## amorphous indium zinc oxide with an atomic In:Zn ratio of 5:1, In atom (neighbours O at 1.99, 2.02, 2.07 and 2.08 Å; nearest metal In at 3.25 Å; 2.17 Å from the defect) at an O vacancy (charge +2; the missing O was bonded to 3 In; nearest metals In at 1.9 Å, In at 2.0 Å, In at 2.2 Å, In at 3.7 Å and In at 3.9 Å)
LAK on r2SCAN geometries results
remark: such values missed their lab check, which had only other elements; a learned potential made the glass
quadrupole coupling C_Q of ¹¹⁵In: 290 MHz
field-gradient asymmetry η: 0.74

## 4H-CSi (P6_3mc), H–Be defect pair (H_i–Be_Si), 4H polytype, charge 0, spin 1/2, on the quasi-cubic site of Si, about C1 symmetry, nucleus: Si with 4 C at 1.87 to 1.90 Å, 1.87 Å from the atom with the most spin
r2SCAN on HSE06 geometries results
net spin on the atom (in its Voronoi cell): 0.003 electrons

## gaseous GaMe2(SiCl3), name: dimethyl(trichlorosilyl)gallium
binary-encounter-Bethe (BEB) theory on Hartree-Fock orbitals with an ωB97M-V threshold results
remark: this method missed its lab check
peak total electron-impact ionization cross section: 20.4 Å²

## one Cl atom on free-standing graphene with a divacancy whose 4 rim atoms each carry one H
transition-state theory on RPBE-D3(0) on r2SCAN+rVV10 geometries results
remark: not checked against measurements; the atom probably desorbs more easily than it passes; rough, by a factor of ten or more; no tunnelling
log10 of the rate of crossing the barrier through the sheet in s⁻¹ (from where it lands, 25 °C): -51.4
log10 of the rate of crossing the barrier through the sheet in s⁻¹ (from where it lands, 400 °C): -16.1

## SiHCl3* → SiCl3* + H* on Si-terminated NiSi2(111) with 15.6 Si/nm² preadsorbed, 1.15 nm² of surface per periodic cell
harmonic transition-state theory on RPBE//rev-vdW-DF2 results
remark: may be too fast, as any rise to the separated fragments isn't counted; the reactant is unbound in this method, so this means little
log10 of the forward rate constant in s⁻¹ (200 °C): 2.7
log10 of the forward rate constant in s⁻¹ (300 °C): 4.3
log10 of the forward rate constant in s⁻¹ (400 °C): 5.5

## CO loss from Rh(CH2CHCH2)(CO)2* to give Rh(CH2CHCH2)(CO)* and CO* on Rh(211) with a pre-existing adlayer of 7.5 CO per nm², 1.07 nm² of surface per periodic cell
optB88-vdW//rev-vdW-DF2 results
remark: the same calculation in rev-vdW-DF2 missed its lab check on clean surfaces' barriers
energy of the transition state relative to the gas-phase reactant: -1.80 eV

## wurtzite Zn0.67Mg0.33O with gallium substituted on 4.17% of cation sites and a compensating cation-vacancy concentration of 2.08% of cation sites, zero stress, single Zn29Mg16Ga2O48 SQS, lowest-energy unconstrained switching path found, 48 f.u. reversed
HSE06 on r2SCAN+rVV10 geometries results
remark: not checked against measurements
switching barrier: 52.1 meV per formula unit

## wurtzite CdS (P6₃mc) in which I replaces 6.25% of the S atoms, a dopant density of 1.2×10²¹ cm⁻³, without spin-orbit coupling, r2SCAN+rVV10 cell size and shape kept as before doping, periodically spaced neutral dopants
r2SCAN results
remark: not checked against measurements
Fermi level above the conduction band edge (undoped host with as many electrons in jellium): 1.357 eV

## polar orthorhombic (Pca21) Hf0.5Zr0.5O2 with uncompensated vacancies on 1.56% of the O sites, (111) film at 0% biaxial strain, one quasi-random Hf16Zr16O63 cell, uniform polarization reversal with the polar and spacer layers swapping roles
r2SCAN+rVV10 results
mean travel of the anions relative to the cations: 0.578 Å
effective charge of an anion over its travel: -1.99 e

## ligand-exchange intermediate for VOCl3(g) + Al(C2H5)3(g) → VO(C2H5)Cl2(g) + Al(C2H5)2Cl(g), on the singlet surface, with no reacting bonds present except the existing V–Cl and the new V–C
PW6B95-D3(BJ)//ωB97X-D3(BJ) results
remark: not checked against measurements
enthalpy at 298 K relative to the separated reactants: -62.4 kJ/mol

## cubic BAs (F-43m), As on B's site next to interstitial H, charge 0, C3v symmetry, atom: the defect's H, with 1 As as neighbours
r2SCAN results
on-site force constant (stiffest axis, with all other atoms held): 12.8 eV/Å²
on-site force constant (middle axis, with all other atoms held): 3.76 eV/Å²
on-site force constant (softest axis, with all other atoms held): 3.76 eV/Å²
harmonic zero-point energy with H less that with D: 70 meV

## ZrO2 in the antipolar orthorhombic phase, space group Pbca (No. 61), on a (011) polar-phase template at +1% epitaxial strain, each phase in its own minimum-energy orientation
r2SCAN+rVV10 results
volume per cation site: 34.11 Å³
mean in-plane stress (positive if tensile): 4.8 GPa

## monoclinic Ga2O3, Zr–Be defect pair (Zr_Ga–Be_Ga), q = +1, S = 1/2, 4-fold and 6-fold coordinated Ga sites with mean O–Ga distances of 1.84 and 2.00 Å, approximate C1 symmetry
PBEsol on HSE06 geometries results
net spin on all the Be atoms: -0.01 electrons
net spin on all the Ga atoms: -0.01 electrons
net spin on all the O atoms: 1.02 electrons
net spin on all the Zr atoms: 0.00 electrons

## amorphous indium zinc oxide with an atomic In:Zn ratio of 1:3, Zn atom (bonded to 4 O; 2.49 Å from the defect) at interstitial H (charge -1; as a hydroxyl; nearest metals In at 2.5 Å, Zn at 2.5 Å, Zn at 2.6 Å, Zn at 2.6 Å and Zn at 2.7 Å)
r2SCAN results
remark: such values missed their lab check; a learned potential made the glass; it may ionize in a larger cell; metals trap two of the electrons, and in HSE06 such forms are almost never as stable as charge +1; includes a lasting rearrangement of the glass
quadrupole coupling C_Q of ⁶⁷Zn: -21.2 MHz
field-gradient asymmetry η: 0.76

## gas-phase dissociation MnCp(CO)(NCMe) → Mn(CO)(NCMe) + Cp, NCMe: acetonitrile
B2GP-PLYP-D3(BJ)//ωB97X-D3(BJ) results
remark: not checked against measurements; a ground state's spin is unsure; spin-contaminated
bond dissociation energy at 0 K: 3.31 eV

## antipolar Pbca phase of HfO2 with Sc and V substituted on 6.25% and 6.25% of the cation sites, respectively, cell and ions relaxed to zero stress, single Hf28Sc2V2O64 SQS cell
LDA results
remark: not checked against measurements
shortest edge of the pseudocubic cell: 4.920 Å
middle edge of the pseudocubic cell: 4.981 Å
longest edge of the pseudocubic cell: 5.150 Å